Relaxed structures from a DFT study of these cases:
- a Ga dangling bond (backed by three N) with Zn in place of the Ga near the interface of Si3N4 on the polar faces of Al0.25Ga0.75N
- a Ga dangling bond (backed by three N) near the interface of Si3N4 on the polar faces of Al0.25Ga0.75N

They can include metastable forms and reference structures, such as a clean host or a free molecule. Learned potentials proposed many of the starting structures, and made any amorphous part.

A periodic cell (Al20Ga54H20N146Si50Zn), relaxed in HSE06:
291
Lattice="11.4786 0 0 -0.4415 11.4701 0 -0.3003 -0.2072 23.7841" pbc="T T T"
H 7.28 10.315 0.015
N 10.197 1.202 0.468
N 0.038 6.632 0.53
N 9.173 4.41 0.674
N 6.989 1.98 0.796
N 3.831 2.715 0.83
N 0.75 3.523 0.833
N 6.088 5.026 0.763
N 2.121 8.9 0.842
N 10.561 9.681 0.822
N 4.303 11.076 0.767
N 8.303 7.372 0.914
N 5.241 8.041 0.911
N 1.634 0.416 0.951
N 3.098 5.805 0.956
N 7.467 10.42 1
Ga 8.741 2.498 1.239
Ga 10.138 7.858 1.329
Al 9.248 10.969 1.311
Ga 6.536 0.274 1.421
Ga 3.36 0.893 1.433
Al 0.404 1.678 1.352
Ga 5.685 3.19 1.396
Ga 10.95 4.872 1.391
Ga 7.832 5.573 1.44
Ga 1.786 7.05 1.371
Al 0.836 10.189 1.419
Ga 2.578 4.094 1.456
Al 4.761 6.267 1.452
Ga 6.985 8.63 1.54
Ga 3.898 9.329 1.492
N 8.789 2.513 3.246
N 9.223 10.934 3.228
N 0.355 1.753 3.268
N 10.96 4.844 3.302
N 10.098 7.837 3.288
N 0.857 10.073 3.326
N 6.523 0.202 3.368
N 3.49 0.952 3.379
N 5.657 3.318 3.354
N 2.573 4.05 3.401
N 7.822 5.544 3.362
N 4.823 6.325 3.37
N 1.729 7.108 3.365
N 6.945 8.61 3.446
N 3.895 9.318 3.417
Ga 1.684 0.444 3.915
Ga 10.093 1.238 3.935
Ga 6.995 2.01 3.924
Ga 9.2 4.283 3.946
Al 3.038 5.825 3.917
Ga 10.541 9.644 3.925
Ga 3.9 2.75 3.989
Ga 0.799 3.518 3.959
Al 6.085 5.051 3.971
Ga -0.037 6.604 3.988
Ga 8.327 7.338 3.974
Al 5.213 8.074 4.01
Al 2.135 8.849 3.991
Ga 7.45 10.431 3.965
Ga 4.34 11.14 4.034
N 2.995 5.836 5.843
N 1.691 0.455 5.89
N 10.089 1.22 5.886
N 6.983 1.953 5.895
N 3.89 2.741 5.931
N 0.77 3.54 5.912
N 9.248 4.294 5.895
N 6.103 5.035 5.855
N -0.037 6.552 5.936
N 8.33 7.354 5.909
N 5.19 8.12 5.888
N 2.16 8.843 5.889
N 10.527 9.644 5.874
N 7.419 10.448 5.915
N 4.363 11.123 5.986
Al 6.546 0.207 6.525
Ga 0.376 1.734 6.545
Ga 8.757 2.493 6.508
Ga 5.664 3.252 6.53
Ga 2.564 4.045 6.519
Al 10.978 4.795 6.519
Ga 7.869 5.551 6.494
Ga 4.769 6.311 6.511
Al 1.718 7.085 6.485
Ga 10.107 7.866 6.528
Ga 6.971 8.638 6.503
Al 3.89 9.353 6.514
Ga 0.825 10.135 6.535
Ga 9.205 10.91 6.54
Ga 3.448 0.957 6.574
N 6.54 0.209 8.425
N 8.75 2.496 8.449
N 10.985 4.782 8.414
N 7.822 5.545 8.429
N 1.72 7.084 8.374
N 6.941 8.619 8.447
N 3.917 9.306 8.4
N 3.417 0.987 8.55
N 0.401 1.699 8.508
N 5.628 3.276 8.487
N 2.604 4.001 8.478
N 4.822 6.3 8.47
N 10.098 7.899 8.468
N 0.834 10.17 8.499
N 9.206 10.906 8.492
Ga 9.194 4.302 9.026
Ga -0.044 6.593 9.021
Ga 8.308 7.35 9.013
Al 5.219 8.072 9.025
Al 1.676 0.434 9.147
Ga 10.079 1.229 9.104
Ga 6.976 1.99 9.088
Al 3.896 2.766 9.11
Ga 0.837 3.506 9.126
Al 6.104 5.024 9.051
Ga 3.015 5.807 9.09
Ga 2.147 8.847 9.099
Ga 7.422 10.402 9.089
Ga 4.328 11.1 9.055
Ga 10.552 9.679 9.185
N 6.133 4.992 10.946
N -0.024 6.632 10.945
N 8.337 7.37 10.921
N 5.213 8.053 10.911
N 1.582 0.412 11.049
N 10.048 1.291 11.047
N 3.91 2.813 11.016
N 9.191 4.306 10.951
N 2.957 5.841 11.037
N 4.324 10.971 10.99
N 7.032 1.976 11.059
N 0.814 3.488 11.123
N 2.171 8.798 11.066
N 7.426 10.405 11.056
N 10.542 9.729 11.2
Zn 3.447 0.926 11.352
Ga 10.966 4.855 11.52
Ga 6.456 0.168 11.601
Al 0.338 1.696 11.637
Al 8.777 2.573 11.574
Ga 5.668 3.222 11.622
Ga 7.859 5.613 11.58
Ga 4.78 6.253 11.555
Ga 10.089 7.886 11.598
Ga 6.977 8.585 11.557
Al 3.927 9.236 11.584
Al 1.662 7.068 11.669
Ga 9.133 11.014 11.734
Ga 2.6 4.053 11.781
Ga 0.934 10.114 11.843
H 0.219 1.522 13.223
N 8.943 2.94 13.383
N 10.797 5.195 13.45
N 6.976 8.274 13.449
N 6.083 0.116 13.451
N 8.076 5.761 13.498
N 5.015 6.098 13.455
N 1.386 7.155 13.545
N 9.984 7.806 13.492
N 4.057 8.678 13.547
N 2.956 4.278 13.662
N 9.018 0.004 13.806
N 5.584 3.144 13.769
N 1.586 9.835 13.807
H 6.557 3.427 13.94
H -0.014 4.533 13.87
Si 9.156 4.561 13.928
H 4.257 9.613 13.934
Si 8.39 7.405 14.004
Si 5.487 7.61 14.038
Si -0.22 6.837 14.11
Si 4.551 4.659 14.225
H 0.461 2.659 14.303
Si 2.382 8.344 14.307
H 9.312 10.972 14.354
Si 5.713 1.419 14.545
Si 6.957 11.205 14.491
Si 8.882 1.722 14.567
N 0.567 3.396 15.01
Si 2.18 3.918 15.127
Si 0.914 10.604 15.104
N 7.325 1.397 15.21
N 1.559 0.806 15.371
N 10.69 10.664 15.522
N 9.213 4.314 15.596
N 3.38 2.756 15.71
N 8.46 7.858 15.711
N 4.688 0.515 15.784
N 10.133 1.843 15.763
N 5.687 7.66 15.75
N 6.582 10.186 15.781
N -0.39 6.792 15.864
Si 10.631 3.467 16.025
N 4.698 4.854 15.956
N 2.808 8.05 16.002
Si -0.067 0.816 16.131
Si 3.041 1.198 16.154
H 9.047 5.104 16.202
N 1.944 5.265 16.255
Si 7.032 8.595 16.285
Si 9.803 7.586 16.744
Si 4.372 7.939 16.742
N 1.287 10.025 16.745
Si 5.273 10.876 16.782
Si 4.536 3.367 16.852
H 6.445 2.104 16.962
Si 0.488 5.761 17.005
Si 3.433 5.412 17.06
Si -0.363 10.205 17.142
Si 2.509 9.164 17.444
N 4.239 9.588 17.368
N 11.072 4.224 17.468
N 5.696 2.391 17.595
H 6.812 6.058 17.694
N 2.59 1.372 17.791
N 10.297 8.923 17.78
N -0.134 0.32 17.855
N 9.402 6.437 17.941
N 6.841 0.134 18.034
N 4.049 6.719 17.954
N 7.077 8.782 18.001
N 3.49 4.023 18.064
H 2.031 0.635 18.192
N 0.603 6.758 18.438
H 8.75 2.151 18.52
Si 7.931 6.001 18.649
Si 7.367 10.373 18.729
Si 2.675 2.745 18.801
Si 10.064 3.901 18.904
Si 5.901 1.293 19.017
N 9.657 2.218 18.97
N 8.357 4.438 19.2
Si 10.569 6.523 19.226
N 2.111 8.853 19.182
Si 10.37 0.693 19.268
N 8.979 10.684 19.344
Si 10.108 9.307 19.48
Si 6.502 8.136 19.565
Si 4.273 6.29 19.673
N 4.98 -0.056 19.809
N 1.305 3.041 19.829
Si 1.602 7.275 19.786
N 10.934 4.989 19.931
N 3.824 2.301 19.974
N 5.423 4.915 20.028
N 2.563 5.872 20.127
N 7.497 6.871 20.096
N 4.896 7.937 20.119
N 6.401 2.493 20.232
N 9.895 7.785 20.165
N 6.642 9.763 20.167
Si 7.106 4.065 20.296
N 2.139 0.328 20.356
N -0.025 9.898 20.431
Si 1.719 10.072 20.419
Si 1.127 4.669 20.469
Si 4.897 3.376 20.615
Si 3.772 0.739 20.653
Si 4.784 9.749 20.65
Si 1.129 1.607 20.905
H -0.384 10.709 20.948
N 10.99 0.943 20.993
Si 8.691 7.382 21.316
H 0.146 8.227 21.346
N 0.693 7.369 21.397
N 3.141 9.897 21.514
Si 7.263 10.098 21.766
N 8.374 0.282 22.014
N 7.346 4.332 22.033
N 0.772 4.834 22.182
N 9.543 6.035 22.208
N 8.2 8.749 22.172
H 7.569 0.832 22.329
N 4.067 0.946 22.33
N 4.505 3.649 22.268
N 5.531 10.156 22.251
Si 9.811 1.259 22.373
N 1.667 2.302 22.393
N 10.107 3.039 22.378
H 5.46 6.143 22.395
Si -0.17 6.243 22.491
Si 8.956 4.41 22.686
Si 5.761 4.754 22.794
Si 4.051 10.833 22.802
Si 3.42 2.416 22.895
Si 0.367 3.353 22.894
H 1.889 8.681 23.606
H 10.213 9.455 23.584
H 7.949 7.325 23.689
H 4.97 7.883 23.676
